1. Fe1 Hf1 Ni1 O5 (P-1): r2SCAN+U formation energy -2.13 eV per atom